DFT results

Ba2CaMg3 (P4/mmm, No. 123), Ca-site Hf (Hf_Ca), site fraction 1/4; rMS-RPBEl; ΔE_sub 1.5 eV
Ge5Si2C9 (P1, No. 1), Ge-site Sn (Sn_Ge) (site 2 of 5), site fraction 1/15; HSE (remark: doubtful: it includes the strain energy of another functional's geometry); ΔE_sub 1.2 eV
CaYS2 (P6_3/mmc, No. 194), Ca-site Sr (Sr_Ca), site fraction 1/8; optB86b-vdW (remark: doubtful: it includes the strain energy of another functional's geometry); ΔE_sub 0.1 eV
Ra2CdBi2 (C2/c, No. 15), Cd-site Li (Li_Cd), site fraction 1/6; PET-MAD-S 1.6 (machine-learned potential); ΔE_sub -0.6 eV
Sc4RhPd2Ga (R-3m, No. 166), Ga-site In (In_Ga), site fraction 1/4; optPBE-vdW (remark: doubtful: it includes the strain energy of another functional's geometry); ΔE_sub 0.5 eV
Cu4In3AlSe8 (P1, No. 1), In-site Ge (Ge_In) (site 3 of 3), site fraction 1/6; GGA-PBEsol (remark: doubtful); ΔE_sub 1.2 eV
CuAlSeTe (Cc), S substituting for Te, 1 in 10; GGA-PBEsol; ΔE_sub -0.9 eV
Ti2GaC MAX phase, Ga-site Si (Si_Ga), site fraction 1/8; PET-OMAD-S (machine-learned potential); ΔE_sub -0.3 eV
Cu2HgSnSe2Te2 (C2), Bi substituting for Se, 1 in 8; GGA-PBEsol; ΔE_sub 1.2 eV
CsRbCdHgSb2 (P3m1, No. 156), Hg-site In (In_Hg), site fraction 1/4; SCAN+rVV10 (remark: doubtful: it includes the strain energy of another functional's geometry); ΔE_sub 0.6 eV
YZr3N4 (Pm-3m, No. 221), Zr-site Ta (Ta_Zr), site fraction 1/12; BEEF-vdW; ΔE_sub 2.0 eV
Cr4AlB6 MAB phase, Al-site Ge (Ge_Al), site fraction 1/4; HSE (remark: doubtful: it includes the strain energy of another functional's geometry); ΔE_sub 1.8 eV
Zr3O (R-3c, No. 167), Zr-site Nb (Nb_Zr), site fraction 1/24; GGA-PBEsol; ΔE_sub 0.8 eV
ScZrN2 (R-3m), C substituting for N, 1 in 14; SevenNet-0 (machine-learned potential); ΔE_sub 1.9 eV
Mg2TiSiN4 (Pmn21), P substituting for N (site 1 of 3), 1 in 16; AM05 (remark: doubtful: it includes the strain energy of another functional's geometry); ΔE_sub 3.6 eV
Ir3Zn (I4/mmm), Ga substituting for Zn, 1 in 8; GGA-PBEsol; ΔE_sub -0.4 eV